crystal & space group & method & remark & result \\
\hline
LiNa3O7P2 & C2221 & r2SCAN meta-GGA & signs depend on the cell's orientation & optical-phonon contribution to the Pockels tensor element r52 -0.27 pm/V; optical-phonon contribution to the Pockels tensor element r41 -0.16 pm/V; optical-phonon contribution to the Pockels tensor element r63 -0.03 pm/V \\
Bi2Ni4Sb2Ti3 & I-42m & r2SCAN meta-GGA & - & elastic tensor component C11 200 GPa; elastic tensor component C12 79.6 GPa; elastic tensor component C13 75.6 GPa; elastic tensor component C33 192 GPa; elastic tensor component C44 61.0 GPa; elastic tensor component C66 66.5 GPa \\